reaction Ru(acac)3* → Ru(acac)2* + acac* on Al-terminated RuAl(100) precovered with 1.9 CH3CH(CH2)CH3 per nm², 1.61 nm² cell, acac: acetylacetonate | optB88-vdW//rev-vdW-DF2 (remark: the same calculation in rev-vdW-DF2 missed its lab check on clean surfaces' barriers; a lower path may have been missed; any barrier to entering the layer is left out; no saddle, and the path may rise further) | maximum energy along the proposed reaction path, relative to the gas-phase reactant -3.34 eV
β-ZrF4 (-111) surface, reaction Zr* + 4 F* + 3 Ga(NMe2)3(g) → Zr vacancy + ZrF(NMe2)3(g) + 3 GaF(NMe2)2(g) at a top Zr atom (originally bonded to 6 F), 1.80 nm² surface cell | ωB97M-V//r2SCAN+rVV10 (remark: r2SCAN+rVV10 missed its lab check on which materials etch) | ΔE_rxn per atom removed (overall reaction) 4.23 eV
N1 Ti1 (space group Fm-3m), under uniaxial tension along [111], all other stress components relaxed | r2SCAN (remark: past the first instability in r2SCAN) | length of the most stretched Ti–N bond at 15% tensile strain 2.191 Å
Al1 N1, Be_{Al}–S_{N} pair, ground-state configuration in each charge state | DD-r2SCAN (remark: not checked against measurements) | lowest eigenvalue of the elastic dipole tensor in charge state +1, with the Fermi level at the VBM (positive for lattice expansion) 8.5 eV | intermediate principal value of the elastic dipole tensor (positive = expansive) for charge state +1, Fermi level at the VBM 11.3 eV | highest principal component of the elastic dipole tensor, P_max (charge state +1, Fermi level at the valence band maximum, positive for expansion of the host) 19.7 eV
Hf1 O4 Zr1 (space group Pc), Ga_{Hf}–Y_{Zr} pair, polar orthorhombic phase, alternating Hf/Zr (001) layers, charge state 0 | r2SCAN | atoms-in-molecules (AIM) charge of one oxygen atom 1.2 Å from the defect's center -1.35 e | atoms-in-molecules (AIM) charge of one oxygen atom 1.5 Å from the defect's center -0.77 e | atoms-in-molecules (AIM) charge of one oxygen atom 2.0 Å from the defect's center -0.71 e | mean QTAIM charge q(O) of 2 atoms 2.7 Å from the centre of the defect -1.33 e | atoms-in-molecules (AIM) charge of one oxygen atom 2.8 Å from the defect's center -1.33 e | atoms-in-molecules (AIM) charge of one oxygen atom 3.0 Å from the defect's center -1.36 e
Sc-substituted Pbca HfO2 (antipolar orthorhombic), Sc/(all cations) = 6.25%, compensating O vacancy site fraction = 1.56%, ε_xx = ε_yy = +1% referred to the polar phase's (111) plane, this phase's own lowest-energy orientation, one SQS realization, Hf30Sc2O63 | PBEsol (remark: not checked against measurements) | ΔE vs. polar Pca21 film -6.6 meV per formula unit
Ru(C6H6)(chd)* → Ru(cyclo[CCHCHCHCHCH])(chd)* + H* on the Ru(0001) surface carrying 7.5 adsorbed CO per nm², 1.59 nm² cell, chd: 1,3-cyclohexadiene | r2SCAN+rVV10//rev-vdW-DF2 (remark: the same calculation in rev-vdW-DF2 missed its lab check on clean surfaces' barriers; the clean surface's cell may differ in width) | coverage-induced shift of the transition-state energy from its clean-surface value, both relative to the gas phase 0.24 eV
NbB2 (space group P6/mmm), interstitial In | r2SCAN (remark: not checked against measurements; the ideal crystal is unstable in this method; it pushes an atom of B off its site) | E_sol(In) vs. bulk In 12.11 eV
pristine (-111) facet of m-ZrO2, C atom (bonded to 2 H, C and Ga; C-C 1.53 Å, C-Ga 2.00 Å) of intact adsorbed GaEt3, θ = 0.75 nm⁻² | PBEsol ΔSCF on r2SCAN+rVV10 geometries (remark: not checked against measurements) | C 1s CLS relative to C bonded to 2 H, C and Ga in gas-phase TEGa -0.94 eV
bare CoSi2(111), ending in a Si-Co-Si trilayer, C atom (bonded to H, 2 C and Zr) of intact adsorbed ZrCp(NMe2)3, coverage 0.91 per nm² | PBEsol ΔSCF on r2SCAN+rVV10 geometries (remark: its lab check passed, but had no case like this; partly dissociated, with a bond stretched by over 18%; a charge-transfer final state, so the main line may lie higher) | BE(C 1s) relative to the Fermi edge with single-line experimental calibration 284.06 eV
[GeF(OH)2]− in water, S = 0 state in trigonal-pyramidal geometry | ωB97M-V/SMD//B3LYP-D4 with 12 explicit outer waters | summed IAO partial charge of the outer waters -0.35 e
gas-phase reaction CuBr → Cu + Br | CCSD(T)//PBE0-D3(BJ) (remark: the program warned about an electronic state) | enthalpy of bond dissociation at 298 K 321.7 kJ mol⁻¹
bare β-Mo2N-type tetragonal W2N(001), ordered monolayer of the carboxylic acid C19H38O2 (R-COOH → RCOO* + ½ H2, R = octadecyl), coverage 3.64 molecules nm⁻², 2 per surface cell | optB88-vdW on rev-vdW-DF2 geometries (remark: not checked against measurements; noisy by about 0.05 eV) | work function of the bare surface 4.24 eV
vdW heterojunction of 1L CdCl2 on 1L HfSe2 with antiparallel AbC-BaC stacking order, stacking listed bottom to top, anions in uppercase, layers strained to a common in-plane lattice constant | LDA (remark: not checked against measurements) | relative stacking energy (AbC AcB set to zero) 11.72 meV per unit cell | van der Waals gap (distance between facing atomic planes) 2.995 Å | potential step ΔV (upper minus lower vacuum) 37.4 mV | rigid-layer shear (C) mode frequency 12.0 cm⁻¹ | interlayer breathing frequency ω_LB in the rigid-layer model 29.6 cm⁻¹
C1 Si1 (space group F-43m), Si vacancy at the Si-core 90° Shockley partial, Burgers vector 1/6⟨112⟩, line along ⟨110⟩, glide plane (111), core structure: glide set, with the double-period reconstruction, one defect per 12.3 Å of line | HSE06 on r2SCAN geometries (remark: not checked against measurements; a neighbour fills the vacancy at the core or in the bulk) | equilibrium charge state q at the dislocation core for E_F = E_VBM + E_g/2 2 e | +2/+1 charge-state transition energy at the dislocation core, referenced to the bulk valence band edge 1.17 eV | +1/0 charge-state transition energy at the dislocation core, referenced to the bulk valence band edge 1.63 eV
ZrSiO4 (space group I41/amd), N on O's site, net spin 2 μB at charge +3 and 1 μB at charge +2, in a metastable form at charge +2 | HISS (remark: one charge is never the lowest (negative U); the same atoms are lower as another defect; such values missed their lab check) | emission FWHM at 0 K for electron capture in charge state +3 0.64 eV